First-principles data

an extra S atom in amorphous Ti35Si22N43, mean over cells, at the highest saddle of the easiest endless path | r²SCAN (remark: a learned potential made the glass) | distance from S to the nearest host atom 2.17 angstrom | nearest-neighbour count of S 5.7